First-principles data

r2SCAN+U gives cesium iron bromide (Cs3FeBr5) [I4/mcm] a ΔHf of -1.68 eV atom⁻¹.

DFT-PBE gives lanthanum platinum oxide (La4PtO5) [P-3m1] a ΔHf of -2.97 eV atom⁻¹.

DFT (r2SCAN) gives lutetium scandium zirconium oxide (Lu2Sc2Zr3O12) [P1] a ΔHf of -3.79 eV atom⁻¹.

DFT (r2SCAN) predicts that EuSiH2 [Pnma] has a ΔHf of -0.48 eV atom⁻¹.

r2SCAN+D4 gives yttrium monobromide [P2_1/m] a ΔHf of -1.43 eV atom⁻¹.

DFT (r2SCAN) gives yttrium iron silicide (YFeSi2) [Cmcm] (spin-unpolarized) a ΔHf of -0.58 eV atom⁻¹.

r2SCAN+rVV10 gives Sr2CoO4 [I4/mmm] a ΔHf of -2.37 eV atom⁻¹.

r2SCAN+rVV10 gives Ba2CuF6 [Cmce] a ΔHf of -3.48 eV atom⁻¹.

DFT-PBE predicts that YbAuIn [P-62m] has a ΔHf of -0.68 eV atom⁻¹.

r2SCANh gives sodium aluminum sulfide (NaAlS2) [Pna2_1] a ΔHf of -1.44 eV atom⁻¹.

rev-vdW-DF2 gives ThNTe2 [Cmcm] a ΔHf of -1.12 eV atom⁻¹.

DFT-PBE gives iron titanium silicide (Fe2TiSi) [Fm-3m] a ΔHf of -0.69 eV atom⁻¹.